Simulation summary

When a shorted capacitor of tetragonal (P4mm) PbTiO3 (001) between Au(001) electrodes (16 cation planes thick, ending in TiO2 below and PbO above, fcc Au strained to fit the film, abrupt single-domain model, polarized toward the top interface, reached by spontaneous reversal from the opposite polarity) is calculated with PBEsol on r²SCAN+rVV10 geometries (remark: the same calculation in HSE06 missed its lab check; the electrode is strained by up to 5.7%), the electron injection barrier at the electrode from which the polarization points away is 1.00 eV, the electron Schottky barrier height with polarization pointing toward the interface is 0.35 eV, the p-type Schottky barrier with polarisation pointing away from the interface is 0.65 eV and the hole SBH at the interface on the head side of the polarization vector is 1.29 eV.
When a RuAl(110)/Pca2_1-Hf0.5Zr0.5O2(001)/RuAl(110) heterostructure under short-circuit boundary conditions (N = 8 cation planes, ordered alloy, CsCl-type RuAl electrodes strained to the film, abrupt, single domain, P zero in cubic fluorite, 1/2 extra N per outermost cation at the top interface, P pointing toward the bottom interface) is calculated with LDA on r²SCAN+rVV10 geometries (remark: the same calculation in HSE06 missed its lab check), the electron injection barrier at the electrode from which the polarization points away is 1.46 eV, the electron Schottky barrier height with polarization pointing toward the interface is 1.38 eV, the p-type Schottky barrier with polarisation pointing away from the interface is 2.54 eV and the hole SBH at the interface on the head side of the polarization vector is 2.62 eV.
When a shorted FeCAP made of (001)-oriented Pca21 ZrO2 and W(110) electrodes (8 cation planes thick, bcc W strained to fit the film, abrupt single-domain model, polarization counted from cubic fluorite, with 1 O removed for each outermost cation at its top interface, polarized toward the top interface) is calculated with r²SCAN+rVV10 (remark: the same calculation in HSE06 missed its lab check), the electron injection barrier at the electrode from which the polarization points away is 1.38 eV, the electron Schottky barrier height with polarization pointing toward the interface is 0.49 eV, the p-type Schottky barrier with polarisation pointing away from the interface is 3.04 eV and the hole SBH at the interface on the head side of the polarization vector is 3.94 eV.
When a shorted capacitor of polar (Pca21) Hf0.5Zr0.5O2 (111) between Ru(0001) electrodes (6 cation planes thick, ordered alloy, hcp Ru strained to fit the film, abrupt single-domain model, polarization counted from cubic fluorite, with Pt in place of the metal of the electrode's first plane at its top interface, polarized away from the top interface) is calculated with RPBE on r²SCAN+rVV10 geometries (remark: the same calculation in HSE06 missed its lab check), the electron injection barrier at the electrode from which the polarization points away is 2.09 eV, the electron Schottky barrier height with polarization pointing toward the interface is 1.84 eV, the p-type Schottky barrier with polarisation pointing away from the interface is 2.04 eV and the hole SBH at the interface on the head side of the polarization vector is 2.29 eV.
We ran PBEsol on r²SCAN+rVV10 geometries on a shorted capacitor of wurtzite Al0.86Sc0.14N (0001) between Ir(111) electrodes (8 cation planes thick, ordered alloy with zigzag chains of the rarer cation, fcc Ir strained to fit the film, abrupt single-domain model) (remark: the same calculation in HSE06 missed its lab check) and found that its electron injection barrier at the electrode from which the polarization points away is 1.89 eV, its electron Schottky barrier height with polarization pointing toward the interface is 2.19 eV, its p-type Schottky barrier with polarisation pointing away from the interface is 1.52 eV and its hole SBH at the interface on the head side of the polarization vector is 1.22 eV.
When a shorted capacitor of wurtzite Al0.67Sc0.33N (0001) between Mo(110) electrodes (8 cation planes thick, ordered alloy with zigzag chains of the rarer cation, bcc Mo strained to fit the film, abrupt single-domain model, with Hf in place of all the outermost cations at its top interface, polarized away from the top interface) is calculated with TASK on r²SCAN+rVV10 geometries (remark: the same calculation in HSE06 missed its lab check), the electron injection barrier at the electrode from which the polarization points away is 1.23 eV, the electron Schottky barrier height with polarization pointing toward the interface is 1.79 eV, the p-type Schottky barrier with polarisation pointing away from the interface is 2.73 eV and the hole SBH at the interface on the head side of the polarization vector is 2.17 eV.
When a shorted capacitor of tetragonal (P4mm) PbTiO3 (001) on SrO-ended SrRuO3(001) and under Ir(001) (17 cation planes thick, ending in TiO2, cubic perovskite SrRuO3 and fcc Ir strained to fit the film, abrupt single-domain model, polarized away from the top interface) is calculated with HSE06 band edges on the r²SCAN+rVV10 line-up (remark: this method missed its lab check; carriers spilled into the film in r2SCAN+rVV10, so barriers and fields reflect a pinned band edge, not the interface), the electron injection barrier at the electrode from which the polarization points away is 1.03 eV, the electron Schottky barrier height with polarization pointing toward the interface is 0.10 eV, the p-type Schottky barrier with polarisation pointing away from the interface is 1.88 eV and the hole SBH at the interface on the head side of the polarization vector is 2.80 eV.
We ran TASK on r²SCAN+rVV10 geometries on the TaN/o-Hf0.5Zr0.5O2/TaN stack in short circuit ((001)-oriented Pca2_1 film, Ta-terminated (111) electrodes) (d = 10 cation planes, ordered cation sublattice, B1-phase TaN strained to be commensurate with the film, one domain, abrupt junctions, P referred to the cubic fluorite parent phase) (remark: the same calculation in HSE06 missed its lab check; an electrode reconstructed) and found that its electron injection barrier at the electrode from which the polarization points away is 1.29 eV, its electron Schottky barrier height with polarization pointing toward the interface is 2.18 eV, its p-type Schottky barrier with polarisation pointing away from the interface is 4.06 eV and its hole SBH at the interface on the head side of the polarization vector is 3.17 eV.
When a shorted capacitor of polar (Pca21) Hf0.5Zr0.5O2 (001) between N-ended TiN(111) electrodes (8 cation planes thick, ordered alloy, rock-salt TiN strained to fit the film, abrupt single-domain model, polarization counted from cubic fluorite, with 1/2 H added for each outermost cation at its top interface, polarized away from the top interface) is calculated with PBEsol with a finer k-mesh on r²SCAN+rVV10 geometries (remark: the same calculation in HSE06 missed its lab check; an electrode reconstructed), the electron injection barrier at the electrode from which the polarization points away is 1.78 eV, the electron Schottky barrier height with polarization pointing toward the interface is 3.94 eV, the p-type Schottky barrier with polarisation pointing away from the interface is 2.32 eV and the hole SBH at the interface on the head side of the polarization vector is 0.16 eV.
We ran self-consistent HSE06 on r²SCAN+rVV10 geometries on a ferroelectric orthorhombic (Pca2_1) ZrO2 (001) film sandwiched between short-circuited NiO2-terminated LaNiO3(001) electrodes (8 metal-cation planes, cubic perovskite LaNiO3 coherently strained to the film, abrupt and single-domain, polarization relative to the cubic fluorite phase) (remark: the same calculation in HSE06 missed its lab check; the electrode is strained by up to 5.7%; an electrode reconstructed; sensitive to spin; carriers spilled into the film in r2SCAN+rVV10, so barriers and fields reflect a pinned band edge, not the interface; a hybrid is unreliable in the metal) and found that its electron injection barrier at the electrode from which the polarization points away is 4.92 eV, its electron Schottky barrier height with polarization pointing toward the interface is 4.66 eV, its p-type Schottky barrier with polarisation pointing away from the interface is 0.64 eV and its hole SBH at the interface on the head side of the polarization vector is 0.90 eV.